* rutile TiO2 (space group P42/mnm): GFN1-xTB (tight binding) incompressibility 146 GPa [experimental value: bulk modulus 215 GPa (rutile)]
* Y2ZnSb4 (space group P-4m2): PET-MAD-S 1.6 (machine-learned potential) incompressibility 59 GPa
* SnIn4Sb2Se (space group I-42m): r2SCAN incompressibility 42 GPa
* Cu5V (space group Cmmm): PET-OMat-S (machine-learned potential) incompressibility 134 GPa
* AgNa2KO2 (space group I4/mmm): MACE-MPA-0 (machine-learned potential) incompressibility 33 GPa
* MnPt4Al5 (space group P4/mmm): MACE-MPA-0 (machine-learned potential) incompressibility 176 GPa
* Sn2InLa6 (space group P-62m): PBEsol incompressibility 48 GPa
* PtAg7 (space group C2/m): SevenNet-0 (machine-learned potential) incompressibility 104 GPa
* sodium metathioantimonite (space group C2/c): PBEsol incompressibility 28 GPa
* Zn5Pd4Ir (space group P4/mmm): PET-MAD-S 1.6 (machine-learned potential) incompressibility 145 GPa
* cubic potassium metatantalate, started as P4mm: optB88-vdW incompressibility 195 GPa [experimental value: bulk modulus 230 GPa]
* CoMnTi4 (space group Cmmm): r2SCAN incompressibility 156 GPa
* ordered NaCdP0.5Sb0.5 (space group R3m): PET-OMat-S (machine-learned potential) incompressibility 36 GPa
* BiZnCs (space group P4/nmm): LDA incompressibility 21 GPa
* ZrSrTeO6 (space group P312): PBEsol incompressibility 92 GPa
* Al5IrTi2 (space group C2/m): HSE06 incompressibility 141 GPa